First-principles data

| compound | space group | case | functional | work function [eV] | measured |
|---|---|---|---|---|---|
| Mo2As3(20-1) | C2/m | terminated by half a layer of As, with As and Mo beneath | r²SCAN | 5.15 | - |
| Sc2Mg2CuAu2Zn(100) | P-4m2 | ScMgAuZn-terminated, with ScMgCuAu beneath | r²SCAN | 3.86 | - |
| C40 TiSi2 | P6222 | (10-10) surface, ending in 2 Si over Si | r²SCAN | 4.30 | TiSi2 (Fddd): work function 3.95 eV |
| Ca3Ni4Si4(100) | I-43m | terminated by half a layer of Ca, with 2 Ni beneath | r²SCAN | 2.37 | - |
| NdPt2B(10-10) | P6222 | terminated by half a layer of NdB, with 2 Pt beneath | r²SCAN | 3.79 | - |
| iron monoboride(101) | I41/amd | Fe-terminated, with B and Fe beneath | r²SCAN | 4.29 | FeB (Pnma): work function 3.6 eV |
| WNi6Ga(101) | P4/mmm | terminated by 2 Ni, with WNi beneath | r²SCAN | 4.78 | - |
| CaAg4(101) | I4/m | Ag-terminated, with Ag and Ag beneath | r²SCAN | 4.01 | - |
| La4PdAu3(011) | Pmm2 | terminated by half a layer of Au, with La beneath | r²SCAN | 2.84 | - |
| Nb2Se(001) | C2/m | Nb-terminated, with Se beneath | r²SCAN | 3.60 | - |
| Ta6MoIr(101) | I4/mmm | terminated by half a layer of Ta, with Ta, Ta and Mo beneath | r²SCAN | 3.94 | - |
| Zn4P6N12Se(211) | I-43m | terminated by half a layer of N, with 2 P beneath | r²SCAN | 6.21 | - |
| ordered V2Ga0.5Al0.5N(10-11) | P-6m2 | terminated by half a layer of N, with Ga beneath | r²SCAN | 4.28 | - |
| CoBe5(100) | F-43m | terminated by 2 Be, with Co beneath | r²SCAN | 4.70 | - |
| κ-Zr9Mo4B(10-11) | - | Zr-terminated, with 2 Mo beneath | r²SCAN | 3.73 | - |
| Ti3GeC | Cmcm | (001) surface, ending in TiGe over Ti | r²SCAN | 4.08 | - |